Slack's formula on r²SCAN's elastic constants gives Cl6CuPa in R-3, #148 a lattice thermal conductivity at 300 K by Slack's formula of 1.1 W/(m K).

Slack's formula on r²SCAN's elastic constants gives Cu2LiS4V in Fmm2, #42 a lattice thermal conductivity at 300 K by Slack's formula of 1.3 W/(m K).

Slack's formula on r²SCAN's elastic constants gives B2NaO6Ta in R-3, #148 a lattice thermal conductivity at 300 K by Slack's formula of 5.4 W/(m K).

Slack's formula on r²SCAN's elastic constants gives BaAg2S2 in P-3m1 a lattice thermal conductivity at 300 K by Slack's formula of 1.8 W/(m K).